Relaxed structures from a DFT study of Au on Ga's site at the Ga core of the Lomer edge dislocation in GaAs (F-43m)

They can include metastable forms and reference structures, such as a clean host or a free molecule. Learned potentials proposed many of the starting structures, and made any amorphous part.

The defect in the dipole's cell (As280AuGa279), relaxed in r2SCAN:
560
Lattice="19.9079 -20.1493 -2.0116 19.9108 20.1493 1.9971 0 0 16.0337" pbc="T T T"
Ga 19.959 -17.998 -0.01
As 22.054 -16.564 -0.014
As 18.078 -16.509 -0.01
Ga 24.435 -12.279 -0.019
Ga 20.443 -12.247 -0.011
Ga 16.549 -12.138 -0.008
Ga 12.634 -11.974 -0.006
As 26.501 -10.862 -0.01
As 18.533 -10.75 -0.009
As 22.453 -10.809 -0.012
As 10.617 -10.669 -0.004
As 14.64 -10.674 -0.007
Ga 8.627 -6.673 -0.002
Ga 12.604 -6.672 -0.006
Ga 16.505 -6.56 -0.007
Ga 20.374 -6.474 -0.009
Ga 24.377 -6.461 -0.01
Ga 28.469 -6.378 -0.012
Ga 32.586 -6.378 -0.011
As 10.616 -5.366 -0.004
As 6.724 -5.222 -0.002
As 14.508 -5.222 -0.005
As 18.362 -5.035 -0.007
As 22.319 -5.019 -0.008
As 26.358 -4.971 -0.01
As 34.696 -4.971 -0.01
As 30.527 -4.852 -0.01
Ga 9.396 -1.241 -0.005
Ga 11.833 -1.242 -0.002
Ga 5.551 -0.823 -0.004
Ga 15.68 -0.822 -0.004
Ga 1.546 -0.734 -0.002
Ga 19.688 -0.735 -0.005
Ga 23.728 -0.694 -0.008
Ga 37.327 -0.693 -0.014
Ga 27.82 -0.619 -0.01
Ga 33.235 -0.618 -0.012
Ga 8.58 7.727 1.95
As 19.557 -19.399 1.995
Ga 18.297 -15.093 1.994
Ga 22.269 -15.139 1.989
As 20.335 -13.672 1.992
As 24.358 -13.74 1.984
As 16.48 -13.516 1.996
Ga 18.537 -9.357 1.996
Ga 22.459 -9.365 1.993
Ga 26.495 -9.385 1.99
Ga 10.617 -9.328 2
Ga 14.633 -9.329 1.997
As 8.607 -8.015 2.002
As 12.627 -8.014 1.998
As 16.582 -7.929 1.997
As 20.475 -7.896 1.996
As 24.461 -7.918 1.996
As 28.514 -7.873 1.993
Ga 10.612 -4.036 2.001
Ga 6.839 -3.861 2.003
Ga 14.393 -3.86 1.999
Ga 18.166 -3.623 1.997
Ga 22.131 -3.59 1.996
Ga 26.223 -3.517 1.994
Ga 34.833 -3.517 1.994
Ga 30.528 -3.361 1.993
As 8.791 -2.519 1.999
As 12.438 -2.521 2.003
As 5.114 -2.215 2.001
As 16.119 -2.215 2.001
As 20.05 -2.141 1.998
As 24.06 -2.113 1.996
As 36.994 -2.112 1.991
As 28.225 -2.02 1.995
As 32.83 -2.02 1.993
Ga 8.217 1.892 1.997
Ga 13.032 1.883 2.015
Ga 4.08 2.11 1.994
Ga 17.162 2.106 1.999
Ga 21.187 2.15 1.999
Ga 25.129 2.208 1.997
Ga 35.928 2.21 1.989
Ga 28.794 2.685 1.994
Ga 32.262 2.684 1.992
As 10.644 3.005 1.975
As 6.271 3.469 1.976
As 14.976 3.462 1.993
As 19.094 3.583 2
As 23.069 3.639 1.999
As 26.771 3.936 1.995
As 34.285 3.936 1.991
As 30.528 4.281 1.993
Ga 12.673 7.744 1.975
Ga 16.713 7.87 2.001
Ga 20.703 7.901 2
Ga 24.597 8.01 1.997
Ga 28.512 8.174 1.994
As 10.621 9.239 1.995
As 14.654 9.297 2.014
As 18.694 9.339 2.004
As 22.612 9.398 1.999
As 26.506 9.474 1.996
Ga 24.639 13.588 1.997
Ga 16.769 13.688 2.003
Ga 20.771 13.675 2
As 18.827 15.13 1.999
As 22.782 15.113 1.997
Ga 10.628 4.628 3.938
Ga 19.956 -17.999 3.999
As 22.05 -16.562 3.995
As 18.077 -16.508 3.999
Ga 24.442 -12.288 3.99
Ga 20.448 -12.249 3.997
Ga 16.551 -12.139 4
Ga 12.634 -11.975 4.003
As 26.518 -10.886 3.989
As 18.537 -10.752 3.999
As 22.461 -10.814 3.995
As 10.617 -10.67 4.004
As 14.642 -10.675 4.001
Ga 8.627 -6.674 4.007
Ga 12.604 -6.673 4.003
Ga 16.507 -6.561 4.001
Ga 20.375 -6.474 4
Ga 24.379 -6.463 3.999
Ga 28.471 -6.379 3.996
Ga 32.583 -6.379 3.998
As 10.616 -5.367 4.005
As 6.723 -5.224 4.006
As 14.509 -5.223 4.003
As 18.362 -5.035 4.002
As 22.32 -5.02 4.001
As 26.359 -4.972 3.999
As 34.695 -4.972 3.999
As 30.527 -4.852 3.999
Ga 9.397 -1.243 4.005
Ga 11.834 -1.246 4.008
Ga 5.548 -0.826 4.007
Ga 15.688 -0.829 4.01
Ga 1.547 -0.734 4.005
Ga 19.691 -0.735 4.002
Ga 23.729 -0.694 4.001
Ga 37.327 -0.693 3.995
Ga 27.821 -0.619 3.999
Ga 33.236 -0.618 3.996
As 7.741 0.515 4.003
As 13.5 0.505 4.019
As 3.682 0.702 3.999
As 17.557 0.698 4.002
As 21.589 0.749 4.002
As 25.625 0.821 4.001
As 35.432 0.823 3.994
As 29.284 1.347 3.998
As 31.772 1.347 3.997
Ga 6.421 4.904 3.985
Ga 14.821 4.902 3.997
Ga 18.878 5.009 4.003
Ga 22.849 5.055 4.002
Ga 26.68 5.308 3.999
Ga 34.376 5.309 3.995
Ga 30.528 5.581 3.997
As 8.591 6.214 3.968
As 12.656 6.219 3.984
As 16.789 6.408 4.004
As 20.812 6.476 4.004
As 24.666 6.633 4.001
As 28.518 6.84 3.998
As 32.538 6.841 3.996
Ga 10.619 10.742 3.993
Ga 14.655 10.771 4.012
Ga 18.687 10.783 4.007
Ga 22.608 10.791 4.003
Ga 26.512 10.819 4.001
As 16.687 12.234 4.012
As 24.562 12.219 4.001
As 12.633 12.276 4.006
As 20.67 12.252 4.004
Ga 22.978 16.525 4.001
Ga 19.015 16.56 4.004
As 21.095 18.008 4
As 19.557 -19.399 6.004
Ga 18.297 -15.093 6.003
Ga 22.266 -15.141 6.001
As 20.334 -13.671 6.001
As 24.354 -13.739 5.998
As 16.48 -13.515 6.005
Ga 18.539 -9.359 6.003
Ga 22.464 -9.369 6
Ga 26.507 -9.401 5.998
Ga 10.617 -9.329 6.008
Ga 14.634 -9.33 6.005
As 8.606 -8.017 6.01
As 12.628 -8.016 6.006
As 16.584 -7.931 6.005
As 20.479 -7.899 6.003
As 24.47 -7.928 6
As 28.515 -7.877 6.001
Ga 10.613 -4.037 6.009
Ga 6.837 -3.864 6.011
Ga 14.394 -3.863 6.007
Ga 18.169 -3.625 6.008
Ga 22.13 -3.588 6.003
Ga 26.224 -3.517 6.002
Ga 34.832 -3.517 6.002
Ga 30.528 -3.36 6.002
As 8.79 -2.521 6.007
As 12.44 -2.524 6.013
As 5.114 -2.216 6.01
As 16.12 -2.217 6.013
As 20.05 -2.14 6.006
As 24.061 -2.112 6.004
As 36.994 -2.112 5.999
As 28.225 -2.019 6.003
As 32.83 -2.019 6.001
Ga 8.188 1.904 6
Ga 13.046 1.901 6.01
Ga 4.063 2.101 6.006
Ga 17.173 2.099 6.008
Ga 21.189 2.149 6.006
Ga 25.129 2.209 6.005
Ga 35.927 2.21 5.998
Ga 28.794 2.685 6.002
Ga 32.262 2.685 6.001
As 10.62 3.099 5.99
As 6.248 3.467 5.999
As 14.987 3.463 6.011
As 19.094 3.585 6.009
As 23.068 3.64 6.007
As 26.771 3.936 6.003
As 34.284 3.937 5.999
As 30.528 4.282 6.001
Ga 8.61 7.707 5.988
Ga 12.631 7.709 6.002
Ga 16.703 7.861 6.009
Ga 20.697 7.899 6.008
Ga 24.594 8.009 6.005
Ga 28.511 8.174 6.003
As 10.619 9.241 6.004
As 14.628 9.265 6.009
As 18.684 9.334 6.01
As 22.607 9.396 6.007
As 26.503 9.473 6.005
Ga 24.638 13.587 6.006
Ga 16.769 13.687 6.015
Ga 20.77 13.674 6.009
As 18.827 15.13 6.01
As 22.782 15.113 6.006
Ga 19.955 -17.999 8.008
As 22.048 -16.563 8.006
As 18.076 -16.508 8.007
Ga 24.44 -12.287 8.006
Ga 20.447 -12.249 8.007
Ga 16.551 -12.139 8.009
Ga 12.634 -11.975 8.011
As 26.516 -10.884 8.007
As 18.537 -10.752 8.008
As 22.46 -10.813 8.005
As 10.617 -10.671 8.013
As 14.641 -10.676 8.009
Ga 8.626 -6.675 8.014
Ga 12.604 -6.675 8.01
Ga 16.507 -6.562 8.009
Ga 20.376 -6.476 8.006
Ga 24.377 -6.462 8.001
Ga 28.471 -6.379 8.006
Ga 32.583 -6.38 8.007
As 10.616 -5.369 8.013
As 6.722 -5.225 8.014
As 14.509 -5.225 8.012
As 18.364 -5.037 8.01
As 22.319 -5.019 8.005
As 26.359 -4.972 8.005
As 34.695 -4.973 8.005
As 30.527 -4.852 8.005
Ga 9.396 -1.247 8.012
Ga 11.832 -1.248 8.015
Ga 5.55 -0.822 8.012
Ga 15.681 -0.822 8.014
Ga 1.544 -0.736 8.015
Ga 19.691 -0.737 8.011
Ga 23.728 -0.694 8.008
Ga 37.326 -0.693 8.003
Ga 27.821 -0.619 8.007
Ga 33.235 -0.618 8.005
As 7.75 0.522 8.008
As 13.481 0.52 8.02
As 3.679 0.699 8.012
As 17.554 0.698 8.014
As 21.586 0.75 8.011
As 25.624 0.821 8.009
As 35.432 0.823 8.002
As 29.284 1.347 8.006
As 31.771 1.348 8.005
Ga 10.618 4.636 8.014
Ga 6.41 4.905 8.009
Ga 14.824 4.903 8.018
Ga 18.877 5.007 8.014
Ga 22.848 5.055 8.011
Ga 26.68 5.308 8.008
Ga 34.376 5.309 8.004
Ga 30.528 5.581 8.006
As 8.584 6.213 8.008
As 12.651 6.212 8.02
As 16.789 6.408 8.017
As 20.81 6.476 8.014
As 24.665 6.633 8.01
As 28.517 6.84 8.007
As 32.538 6.841 8.004
Ga 10.619 10.739 8.014
Ga 14.639 10.748 8.018
Ga 18.681 10.779 8.015
Ga 22.605 10.789 8.011
Ga 26.51 10.818 8.009
As 16.675 12.22 8.015
As 20.665 12.248 8.011
As 24.56 12.217 8.009
As 12.631 12.272 8.014
Ga 22.976 16.524 8.01
Ga 19.016 16.562 8.011
As 21.096 18.01 8.007
As 19.554 -19.4 10.012
Ga 18.296 -15.093 10.012
Ga 22.265 -15.139 10.012
As 20.332 -13.671 10.011
As 24.354 -13.739 10.012
As 16.479 -13.516 10.013
Ga 18.536 -9.358 10.012
Ga 22.458 -9.365 10.008
Ga 26.491 -9.378 10.003
Ga 10.616 -9.329 10.016
Ga 14.633 -9.33 10.013
As 8.606 -8.015 10.019
As 12.627 -8.015 10.015
As 16.582 -7.93 10.014
As 20.474 -7.897 10.011
As 24.458 -7.915 10.003
As 28.513 -7.873 10.009
Ga 10.613 -4.037 10.015
Ga 6.835 -3.864 10.018
Ga 14.393 -3.863 10.014
Ga 18.168 -3.625 10.013
Ga 22.131 -3.59 10.011
Ga 26.222 -3.517 10.01
Ga 34.832 -3.518 10.009
Ga 30.528 -3.361 10.01
As 8.789 -2.523 10.014
As 12.44 -2.523 10.02
As 5.111 -2.218 10.013
As 16.119 -2.216 10.016
As 20.05 -2.141 10.016
As 24.06 -2.113 10.012
As 36.993 -2.112 10.007
As 28.225 -2.02 10.011
As 32.829 -2.02 10.008
Ga 8.184 1.902 10.018
Ga 13.042 1.903 10.027
Ga 4.06 2.1 10.019
Ga 17.171 2.1 10.021
Ga 21.188 2.15 10.016
Ga 25.129 2.209 10.014
Ga 35.926 2.21 10.006
Ga 28.794 2.685 10.011
Ga 32.261 2.685 10.009
As 10.614 3.099 10.037
As 6.246 3.466 10.017
As 14.985 3.464 10.028
As 19.093 3.585 10.02
As 23.067 3.64 10.016
As 26.77 3.936 10.012
As 34.284 3.937 10.008
As 30.527 4.282 10.01
Ga 8.606 7.709 10.026
Ga 12.627 7.707 10.04
Ga 16.702 7.86 10.025
Ga 20.696 7.899 10.018
Ga 24.593 8.009 10.014
Ga 28.511 8.174 10.011
As 10.617 9.241 10.024
As 14.626 9.262 10.027
As 18.683 9.333 10.02
As 22.607 9.396 10.015
As 26.503 9.473 10.013
Ga 24.636 13.586 10.013
Ga 16.767 13.685 10.016
Ga 20.768 13.672 10.015
As 18.825 15.129 10.013
As 22.78 15.111 10.012
Ga 19.956 -17.999 12.016
As 22.05 -16.565 12.015
As 18.076 -16.509 12.016
Ga 24.431 -12.278 12.015
Ga 20.441 -12.247 12.015
Ga 16.548 -12.139 12.017
Ga 12.633 -11.975 12.019
As 26.492 -10.853 12.001
As 18.532 -10.75 12.016
As 22.45 -10.808 12.012
As 10.617 -10.67 12.021
As 14.639 -10.674 12.018
Ga 8.627 -6.674 12.023
Ga 12.604 -6.673 12.018
Ga 16.505 -6.561 12.017
Ga 20.374 -6.474 12.015
Ga 24.377 -6.461 12.012
Ga 28.469 -6.378 12.014
Ga 32.585 -6.378 12.016
As 10.616 -5.367 12.021
As 6.723 -5.224 12.023
As 14.509 -5.223 12.02
As 18.361 -5.035 12.018
As 22.318 -5.019 12.016
As 26.358 -4.971 12.014
As 34.696 -4.971 12.014
As 30.527 -4.852 12.014
Ga 9.394 -1.245 12.018
Ga 11.831 -1.244 12.021
Ga 5.542 -0.829 12.016
Ga 15.684 -0.826 12.019
Ga 1.542 -0.736 12.024
Ga 19.688 -0.735 12.021
Ga 23.728 -0.695 12.017
Ga 37.325 -0.694 12.011
Ga 27.82 -0.619 12.015
Ga 33.234 -0.619 12.013
As 7.731 0.506 12.009
As 13.492 0.512 12.024
As 3.676 0.698 12.024
As 17.552 0.701 12.028
As 21.586 0.75 12.02
As 25.623 0.821 12.018
As 35.43 0.822 12.01
As 29.284 1.346 12.014
As 31.771 1.347 12.013
Ga 6.414 4.904 12.031
Ga 14.814 4.902 12.043
Ga 18.875 5.009 12.026
Ga 22.847 5.055 12.02
Ga 26.68 5.308 12.016
Ga 34.375 5.309 12.012
Ga 30.528 5.581 12.014
As 8.58 6.219 12.044
As 16.785 6.407 12.031
As 20.81 6.475 12.023
As 24.665 6.633 12.018
As 28.517 6.84 12.016
As 32.537 6.841 12.013
Ga 10.619 10.741 12.035
Ga 14.65 10.764 12.025
Ga 18.685 10.782 12.022
Ga 22.607 10.79 12.019
Ga 26.511 10.819 12.017
As 16.684 12.23 12.019
As 24.561 12.218 12.018
As 12.632 12.276 12.023
As 20.669 12.251 12.02
Ga 22.974 16.523 12.015
Ga 19.013 16.559 12.018
As 21.093 18.008 12.016
Ga 10.607 4.627 12.089
As 12.645 6.213 12.059
As 19.557 -19.399 14.021
Ga 18.289 -15.092 14.02
Ga 22.252 -15.135 14.017
As 20.32 -13.67 14.018
As 24.328 -13.736 14.014
As 16.474 -13.515 14.022
Ga 18.536 -9.357 14.02
Ga 22.458 -9.364 14.017
Ga 26.493 -9.382 14.016
Ga 10.617 -9.328 14.025
Ga 14.633 -9.329 14.022
As 8.607 -8.014 14.027
As 12.627 -8.014 14.023
As 16.582 -7.929 14.022
As 20.474 -7.896 14.02
As 24.459 -7.916 14.018
As 28.512 -7.871 14.018
Ga 10.613 -4.036 14.024
Ga 6.838 -3.861 14.027
Ga 14.391 -3.86 14.023
Ga 18.165 -3.623 14.022
Ga 22.13 -3.589 14.021
Ga 26.222 -3.517 14.019
Ga 34.833 -3.517 14.018
Ga 30.528 -3.361 14.019
As 8.791 -2.52 14.023
As 12.438 -2.52 14.028
As 5.113 -2.215 14.026
As 16.118 -2.214 14.026
As 20.049 -2.141 14.024
As 24.059 -2.112 14.021
As 36.993 -2.112 14.016
As 28.224 -2.02 14.019
As 32.83 -2.02 14.018
Ga 8.199 1.884 14.011
Ga 13.013 1.889 14.029
Ga 4.072 2.107 14.027
Ga 17.153 2.109 14.032
Ga 21.184 2.15 14.024
Ga 25.128 2.208 14.022
Ga 35.926 2.209 14.014
Ga 28.794 2.684 14.019
Ga 32.261 2.684 14.017
As 6.258 3.464 14.035
As 19.089 3.583 14.029
As 23.067 3.638 14.024
As 26.77 3.935 14.02
As 34.284 3.936 14.016
As 30.527 4.281 14.018
Ga 16.709 7.868 14.034
Ga 20.701 7.9 14.026
Ga 24.596 8.01 14.022
Ga 28.512 8.174 14.02
As 10.616 9.239 14.033
As 14.643 9.286 14.026
As 18.691 9.338 14.027
As 22.611 9.398 14.023
As 26.505 9.474 14.021
Ga 24.638 13.587 14.022
Ga 16.769 13.687 14.025
Ga 20.77 13.675 14.024
As 18.826 15.13 14.023
As 22.782 15.114 14.021
As 10.59 3.004 14.053
As 14.962 3.466 14.051
Ga 8.565 7.742 14.053
Ga 12.656 7.726 14.078
As 7.74 0.515 16.025
As 13.492 0.514 16.036
As 3.681 0.7 16.029
As 17.553 0.699 16.031
As 21.586 0.75 16.028
As 25.624 0.821 16.026
As 35.432 0.822 16.019
As 29.284 1.347 16.023
As 31.771 1.347 16.022
Au 10.617 4.633 16.03
Ga 6.422 4.959 16.02
Ga 14.813 4.957 16.041
Ga 18.891 5.013 16.032
Ga 22.856 5.055 16.028
Ga 26.683 5.308 16.024
Ga 34.372 5.309 16.02
Ga 30.528 5.581 16.022
As 8.563 6.238 16.005
As 16.815 6.411 16.035
As 20.824 6.478 16.03
As 24.671 6.634 16.026
As 28.519 6.841 16.024
As 32.536 6.842 16.021
Ga 10.619 10.744 16.031
Ga 14.653 10.767 16.033
Ga 18.687 10.784 16.031
Ga 22.609 10.791 16.028
Ga 26.512 10.819 16.026
As 16.686 12.232 16.031
As 24.562 12.219 16.026
As 12.633 12.278 16.031
As 20.671 12.252 16.029
Ga 22.977 16.526 16.026
Ga 19.015 16.56 16.028
As 21.094 18.008 16.026
As 12.672 6.237 16.058
